First-principles data

AM05 predicts that a neutral vacancy on the Al sublattice (VAl) (site 4 of 7) in Os₄Al₁₃ (space group P1̄) (34-atom host supercell) has a density of states N(E) averaged over approximately E_F ± 0.4 eV of 0.325 states/eV per atom. LDA predicts that neutral Si on the Mn site (SiMn) in B20 MnSi (32-atom host supercell) has a density of states N(E) averaged over approximately E_F ± 0.4 eV of 0.862 states/eV per atom, a spin polarization near the Fermi level of -12.04 %, a M_tot per cell of 9.685 Bohr magnetons and a maximum local spin moment of 0.722 Bohr magnetons.